Simulation summary

DFT-PBE run on ordered Ba0.75Sr0.25 in P6_3/mmc, neutral H_i defect, in the strontium-rich limit, using a cell of 24 atoms (remark: doubtful: it includes the strain energy of another functional's geometry) finished: defect formation enthalpy ΔH_f = -1.05 eV
PET-MAD-S 1.6 (machine-learned potential) run on Ge4AsS2Cl in Pm (remark: doubtful: it includes the strain energy of another functional's geometry) finished: enthalpy of formation = -0.18 eV/atom